r²SCAN ΔSCF on r²SCAN+rVV10 geometries gives a surface Ir atom (bonded to 9 Ir, and to O of the adsorbate; 0.1 Å above the adsorbate-free surface's top heavy atom; one of 2 alike) beside intact adsorbed HCHO on Ir(111) (clean surface) (coverage 0.98 per nm²) (remark: at best metastable, as a reacted form is lower) an Ir 4f7/2 core-level binding energy relative to E$_{F}$ (calibrated against one experimental peak) of 60.58 eV, a XPS chemical shift of Ir 4f7/2 from the substrate component of -0.23 eV, an initial-state component of the Ir 4f7/2 binding energy shift with respect to the substrate line of -0.26 eV and an Ir 4f7/2 core-level shift from the substrate line (final-state part only) of 0.03 eV.